First-principles data

We ran r2SCAN meta-GGA on rhombohedral ordered Mg0.25Zn1.75Ga3 (R-3) and found that its shortest Zn–Ga bond length is 2.58 Å, its d_NN(Zn–Zn) is 2.61 Å and its shortest Mg–Ga bond length is 2.75 Å.
When rhombohedral Ba2Ni2Si (R-3m) is calculated with r2SCAN+rVV10, the shortest Ni–Si bond length is 2.38 Å and the shortest Ba–Ni bond length is 3.03 Å.
When triclinic C17H15NO5 (P-1) is calculated with r2SCAN+rVV10, the shortest C–H bond length is 1.08 Å, the shortest C–O bond length is 1.21 Å, the shortest O–N bond length is 1.23 Å and the d_NN(C–C) is 1.37 Å.
When monoclinic Co3FeO8 (Cc) is calculated with r2SCAN+U, the shortest Co–O bond length is 1.82 Å and the shortest Fe–O bond length is 1.87 Å.